Computed values

Within LAK on r²SCAN geometries, an O atom (of a hydroxyl; neighbours Ga at 1.87 Å (which has 5 O), Zn at 2.05 Å (4 O); H at 1.022 Å; 1.02 Å from the defect) at interstitial H (charge +1; as a hydroxyl; nearest metals Ga at 2.4 Å, Ga at 2.5 Å, Zn at 2.6 Å, Zn at 2.7 Å and Ga at 2.9 Å) in amorphous InGaZnO_x (In/Ga/Zn molar ratio 1/3/6) (remark: such values missed their lab check; a learned potential made the glass) is found to have a ¹⁷O quadrupole coupling C_Q (eQV_zz/h) of 5.09 MHz and an asymmetry ηQ of the quadrupole coupling tensor of 0.49.
Within LAK on r²SCAN geometries, an O atom (bonded to 2 In and 2 Zn; 3.03 Å from the defect) at interstitial H (charge +1; as a hydroxyl; nearest metals Zn at 2.3 Å, Zn at 2.3 Å, Zn at 2.6 Å, In at 2.6 Å and In at 2.8 Å) in amorphous In-Zn-O with In:Zn = 1:1 (remark: such values missed their lab check; a learned potential made the glass) is found to have a ¹⁷O quadrupole coupling C_Q (eQV_zz/h) of -1.93 MHz.